Simulation summary

HSE06 on r2SCAN geometries gives an In atom (bonded to 6 O; 3.28 Å from the defect) at an O vacancy (charge 0; the missing O was bonded to 3 In and 1 Zn; nearest metals Zn at 1.7 Å, In at 1.8 Å, In at 2.6 Å, In at 3.1 Å and In at 3.3 Å) in amorphous InGaZnO4 (cooled at 3 K/ps) (remark: such values missed their lab check, which had only other elements; a learned potential made the glass) a quadrupole coupling C_Q of ¹¹⁵In of -201 MHz.